First-principles data

Crystal & Space group & Theory & CIELAB lightness & Redness (a*) & b* value & Chroma in the CIE L*a*b* colour space \\
\hline
Ca3Au2Zn9 & Immm & DFT (r2SCAN) & 86 & 1 & 3 & 3 \\
YIr2Al2 & I4/mmm & DFT (r2SCAN) & 80 & -1 & 3 & 3 \\
Mg$_4$HfPt$_5$ & P4/mmm & DFT (r2SCAN) & 84 & 0.00 & 14 & 14 \\
Y$_5$MgIn$_6$ & Immm & DFT (r2SCAN) & 79 & -1 & -1 & 2 \\
PtCu$_5$Al$_6$ & Immm & DFT (r2SCAN) & 86 & 1 & -1 & 1 \\
NbW & Fd-3m & DFT (r2SCAN) & 80 & 1 & 2 & 2 \\
ScAg$_6$Al$_6$ & Immm & DFT (r2SCAN) & 83 & 2 & 0.00 & 2 \\
Y2PtGa & P4/mmm & DFT (r2SCAN) & 78 & 3 & 8 & 8 \\
CaRu$_2$Ga$_2$B & P4/mmm & DFT (r2SCAN) & 70 & -1 & 2 & 2 \\
Mg$_3$Rh$_3$In$_2$ & Pmmm & DFT (r2SCAN) & 77 & 3 & 10 & 11 \\
La$_2$MgNi$_3$Sb$_4$ & P$\bar{4}$m2 & DFT (r2SCAN) & 75 & -1 & 5 & 6 \\
Cu6Au5Ge & Immm & DFT (r2SCAN) & 86 & 2 & 9 & 9 \\
CsTlSb & P-1 & r²SCAN+rVV10 & 66 & 1 & -9 & 9 \\
Mg$_8$Ir$_2$Ag & C2/m & DFT (r2SCAN) & 83 & -1 & 1 & 2 \\
Y2RhTe & R3m & r²SCAN+rVV10 & 68 & 1 & -5 & 5 \\
LiCu$_3$MnS$_4$ & P$\bar{4}$3m & DFT (r2SCAN) & 50 & -5 & -12 & 13 \\